DFT results

With DFT (r2SCAN), we obtain for hexagonal Mg4Ir2InSi (P-6m2) a states at the Fermi level per eV per atom of its element (Ir 5d) of 0.65, a states at the Fermi level per eV per atom of its element (In 5s) of 0.069, a states at the Fermi level per eV per atom of its element (In 5p) of 0.98 and a states at the Fermi level per eV per atom of its element (Si 3p) of 0.75.

With DFT (r2SCAN), we obtain for Mg14ZnAlO16 (Pmmm) a field gradient Vzz (Zn) of 7.40 ×10²¹ V/m², a field gradient's asymmetry (Zn) of 0.72, a quadrupole coupling size (Zn) of 21.8 MHz, a highest NQR line (Zn) of 6.05 MHz, a field gradient Vzz (Al) of -4.58 ×10²¹ V/m² and a field gradient's asymmetry (Al) of 0.52.